PBE predicts that AuAgIn3 (C2) (remark: doubtful) has a density of states within about 0.2 eV of the Fermi level of 0.387 states/eV per atom.

PBE predicts that HfTi2IrSi4 (Pm) (+1.5% biaxial strain in the (001) plane) has a density of states within about 0.2 eV of the Fermi level of 0.490 states/eV per atom.

WC predicts that NaVO2S (P4/mmm) (remark: doubtful) has a density of states within about 0.2 eV of the Fermi level of 0.109 states/eV per atom.

r²SCAN+SOC predicts that InAlNSb (P3m1) (-2% uniaxial strain along [0001]) has a density of states within about 0.2 eV of the Fermi level of 0.147 states/eV per atom and a uniaxial stress, positive in tension of -2.780 GPa.